compound; symmetry; system; theory; remark; result; experiment
Hf4CrC2Te; P-6m2, no. 187; -; PBEsol+SOC; -; "average DOS within approximately ±0.2 eV of the Fermi level 0.398 states/eV per atom; highest spin moment of any atom 2.620 Bohr magnetons; max. abs. orbital moment on a single atom 0.062 Bohr magnetons"; -
C7H5Bi; Pc, no. 7; -; rVV10; -; lowest optical phonon frequency at Γ (imaginary shown as negative) 17.76 cm^-1; -
CsAg3F6; Cmmm, no. 65; -; SevenNet-l3i5 (machine-learned potential); -; lowest optical phonon frequency at Γ (imaginary shown as negative) -83.25 cm^-1; -
VGeO4; Pmmm; -; r²SCAN; -; magnetic moment per atom 0.17 μB per atom; -
LiSc2BiO6; R3, no. 146; -; AM05; doubtful; hole effective mass mh* harmonically averaged over directions 2.021 m₀; -
CoIrNi2Si4; Pmm2, no. 25; -; r²SCAN; -; magnetic moment per atom 0.05 μB per atom; -
ErIrSi3; I4mm, no. 107; -; PBEsol+SOC; -; magnetic moment per atom 0.48 μB per atom; -
Ti5Tl3; Cmmm, no. 65; -; PBEsol; -; "average DOS within approximately ±0.2 eV of the Fermi level 1.243 states/eV per atom; spin polarisation in the vicinity of the Fermi level 2.16 %; highest spin moment of any atom 0.317 Bohr magnetons"; -
MoSn2S4Se2; C2/m; -; rev-vdW-DF2; -; "average DOS within approximately ±0.2 eV of the Fermi level 0.460 states/eV per atom; spin polarisation in the vicinity of the Fermi level 34.31 %; highest spin moment of any atom 0.644 Bohr magnetons"; -
Cd3Mg2Se4Te; R3m, no. 160; -; HISS+SOC; -; "computed minimum direct band gap 1.157 eV; hole effective mass mh* harmonically averaged over directions 0.318 m₀"; -
WVO4; I4_1md, no. 109; -1.5% uniaxial strain along [100]; PBEsol; -; "average DOS within approximately ±0.4 eV of the Fermi level 0.386 states/eV per atom; E(ε) − E(0) 3.002 meV/atom; uniaxial normal stress (compression negative) -5.883 GPa"; -
ScInCr2O8; P-3m1, no. 164; -; r²SCAN; -; K0 38 GPa; -
Na2InBS4; I-4, no. 82; -; PBEsol; -; formation energy from the elements -0.81 eV/atom; -
V2OH2F2; C2/c; -; r²SCAN+rVV10; -; magnetic moment per atom 0.57 μB per atom; -
InSe; C2/m, no. 12; -1.5% biaxial strain in the (100) plane, other dimensions held; LDA; -; computed minimum direct band gap 1.199 eV; unstrained InSe (rhombohedral, R3m): smallest direct gap = 1.35 eV
Ti12CO3N2; Cmm2, no. 35; at 7.5 GPa; HSE03; -; computed band-gap energy 0.00 eV; -
C2H8CdI2N4Se2; P21/c; -; SevenNet-l3i5+D3(BJ) (machine-learned potential); -; volume per atom 15.9 Å³ per atom; -
AlPb2NbO6; Amm2, no. 38; -; MACE-MPA-0 (machine-learned potential); -; volume per atom 13.0 Å³ per atom; -
InNiF6; R-3, no. 148; spins alternating (10-10) planes; r²SCAN; -; magnetic moment per atom 0.00 μB per atom; -
MgLi2TiS4; I-42m; -; HSE06; -; formation energy from the elements -1.44 eV/atom; -
Cs3NaTe4; Immm; +0.8% uniaxial strain along [001]; PBEsol; -; "E(ε) − E(0) 0.173 meV/atom; uniaxial normal stress (compression negative) 0.180 GPa"; -
Ti2Fe2Ir2SnAl; P-4m2; -3% uniaxial strain along [110]; PBEsol+SOC; -; magnetic moment per atom 0.12 μB per atom; -
Ir3RuS8; R-3, no. 148; -; MS0; -; average DOS within approximately ±0.4 eV of the Fermi level 0.596 states/eV per atom; -
Pb2RuTaO6; P4/mmm, no. 123; at 15 GPa; HSE06; -; highest spin moment of any atom 0.766 Bohr magnetons; -